Simulation summary

## tantalum niobium phosphide (TaNb3P8) (space group P1, no. 1), biaxially strained by +1.2% in the (001) plane
GAM results
remark: doubtful: it relaxed to a cell whose proportions differ from the given one's by over 8%
elastic strain energy: 2.571 meV per atom
mean in-plane normal stress in the tension-positive convention: 2.489 GPa

## Sn2GePb (space group I-42d), +0.75% uniaxial strain along [001]
SevenNet-0 (machine-learned potential) results
elastic strain energy: 0.114 meV per atom
axial stress under uniaxial loading (tensile positive): 0.136 GPa

## indium gallium aluminum arsenide (In3Ga4AlAs8) (space group Pm, no. 6), biaxially strained by +2% in the (010) plane
OFR2 results
elastic strain energy: 6.918 meV per atom
mean in-plane normal stress in the tension-positive convention: 2.492 GPa

## palladium nickel boride (PdNi3B2) (space group Fmm2, no. 42), uniaxially strained by -1% along [100]
MACE-MPA-0 (machine-learned potential) results
elastic strain energy: 0.717 meV per atom
axial stress under uniaxial loading (tensile positive): -2.360 GPa

## Hg3SSe2 (space group P3m1, no. 156), uniaxially strained by +2% along [0001]
GAM results
elastic strain energy: 1.846 meV per atom
axial stress under uniaxial loading (tensile positive): 1.034 GPa

## rhombohedral cadmium metastannate, uniaxially strained by -1% along [11-20]
GGA-PBEsol results
elastic strain energy: 0.668 meV per atom
axial stress under uniaxial loading (tensile positive): -1.632 GPa

## Au2Li2SeS (space group C2/m, no. 12), biaxially strained by +0.5% in the (010) plane
r²SCAN results
elastic strain energy: 0.194 meV per atom
mean in-plane normal stress in the tension-positive convention: 0.231 GPa

## strontium copper oxide (SrCu2O2) (space group I4_1/amd, no. 141), uniaxially strained by +0.75% along [110]
MACE-MPA-0+D3(BJ) (machine-learned potential) results
elastic strain energy: 0.142 meV per atom
axial stress under uniaxial loading (tensile positive): 0.416 GPa

## Ba2Pd6GaAs (space group R-3m), -1.5% uniaxial strain along [0001], other dimensions held
r2SCAN+rVV10 results
elastic strain energy: 1.908 meV per atom
axial stress under uniaxial loading (tensile positive): -1.866 GPa

## yttrium indium selenide (Y7In2Se3) (space group C2/m, no. 12), biaxially strained by +3% in the (001) plane
PET-OMAD-S (machine-learned potential) results
elastic strain energy: 10.98 meV per atom
mean in-plane normal stress in the tension-positive convention: 2.082 GPa

## zincite (zinc oxide), biaxially strained by +1.2% in the (10-10) plane
PET-OMat-S+D3(BJ) (machine-learned potential) results
elastic strain energy: 2.009 meV per atom
mean in-plane normal stress in the tension-positive convention: 2.191 GPa

## ZrAl3-type InPd3, biaxially strained by +1% in the (001) plane
PET-OMat-S (machine-learned potential) results
elastic strain energy: 1.048 meV per atom
mean in-plane normal stress in the tension-positive convention: 0.993 GPa

## Ca-Ru-Co-Sn compound Ca2RuCoSn4 (space group Amm2, no. 38), biaxially strained by +1.5% in the (001) plane
r²SCAN results
elastic strain energy: 5.314 meV per atom
mean in-plane normal stress in the tension-positive convention: 2.547 GPa

## Cu-Bi compound CuBi (space group Pmma, no. 51), biaxially strained by -1% in the (001) plane
r2SCAN+D3(BJ) results
elastic strain energy: 2.565 meV per atom
mean in-plane normal stress in the tension-positive convention: -1.772 GPa

## Al4GaIn3SbAs7 (space group Pm, no. 6), biaxially strained by +2.4% in the (100) plane
GGA-PBEsol results
elastic strain energy: 8.998 meV per atom
mean in-plane normal stress in the tension-positive convention: 2.307 GPa

## LN-type zinc metastannate, biaxially strained by -0.75% in the (11-20) plane
BEEF-vdW results
elastic strain energy: 1.240 meV per atom
mean in-plane normal stress in the tension-positive convention: -2.019 GPa